First-principles data

crystal	symmetry	case	theory	result
cubic Ba2BiTaO6	Fm-3m	+1% uniaxial strain along [111]	r2SCAN meta-GGA	strain energy Es 0.567 meV/atom; uniaxial stress σ (positive in tension) 1.106 GPa
GaAlN2 (gallium aluminum nitride)	Cm, monoclinic	(010) biaxial strain, ε = +2%	CHGNet 0.3.0 (machine-learned potential)	strain energy Es 8.124 meV/atom; average in-plane stress (tensile positive) 5.743 GPa
LiNbO3 (lithium niobium oxide)	P2_1/c, monoclinic	under uniaxial strain of +1.5% in the [010] direction	PET-MAD-S 1.6 (machine-learned potential)	strain energy Es 0.789 meV/atom; uniaxial stress σ (positive in tension) 1.484 GPa
C2Si	P3m1, trigonal	(0001) biaxial strain, ε = -3.6%	Tersoff (force field)	strain energy Es 556.1 meV/atom; average in-plane stress (tensile positive) -150.8 GPa
Mg3ZnO4 (magnesium zinc oxide)	R-3m, rhombohedral	under uniaxial strain of -0.5% in the [11-20] direction	PBE+D3(BJ)	strain energy Es 0.241 meV/atom; uniaxial stress σ (positive in tension) -1.433 GPa
Hf2Zr2CN3	Imm2, orthorhombic	(010) biaxial strain, ε = +1%	PET-OMAD-S (machine-learned potential)	strain energy Es 4.149 meV/atom; average in-plane stress (tensile positive) 5.505 GPa
rutile MgF2	P42/mnm	+3% biaxial strain in the (001) plane	GGA-PBE	strain energy Es 9.206 meV/atom; average in-plane stress (tensile positive) 4.639 GPa
Si2GeO6	C222, orthorhombic	(001) biaxial strain, ε = -1%	DFT-LDA	strain energy Es 1.115 meV/atom; average in-plane stress (tensile positive) -1.115 GPa
ScIn7N8 (scandium indium nitride)	C2/m, monoclinic	under uniaxial strain of -1% in the [001] direction	GGA-PBE	strain energy Es 1.071 meV/atom; uniaxial stress σ (positive in tension) -2.542 GPa
Al2O3 (aluminum oxide)	Pna2_1, orthorhombic	(001) biaxial strain, ε = +1%	PET-OMat-S+D3(BJ) (machine-learned potential)	strain energy Es 2.564 meV/atom; average in-plane stress (tensile positive) 4.460 GPa
SrAg4PbO4	C2	+3% biaxial strain in the (010) plane	GGA-PBE	strain energy Es 7.339 meV/atom; average in-plane stress (tensile positive) 2.074 GPa
A15 Nb3Ir	-	(001) biaxial strain, ε = +2.4%	r2SCAN meta-GGA	strain energy Es 27.74 meV/atom; average in-plane stress (tensile positive) 10.79 GPa
intermetallic Fe4Co3Ni	P4/mmm, tetragonal	under uniaxial strain of +1% in the [110] direction	MACE-MPA-0 (machine-learned potential)	strain energy Es 0.429 meV/atom; uniaxial stress σ (positive in tension) 1.161 GPa
Ag3BO3	R-3c	+1.5% biaxial strain in the (0001) plane	GGA-PBE	strain energy Es 0.980 meV/atom; average in-plane stress (tensile positive) 0.698 GPa
Ge3N4	P31c	-2.4% biaxial strain in the (0001) plane	r2SCAN meta-GGA	strain energy Es 17.03 meV/atom; average in-plane stress (tensile positive) -9.265 GPa
CdZn5O6 (cadmium zinc oxide)	Cm, monoclinic	(100) biaxial strain, ε = +1.6%	PET-MAD-S 1.6 (machine-learned potential)	strain energy Es 3.285 meV/atom; average in-plane stress (tensile positive) 2.643 GPa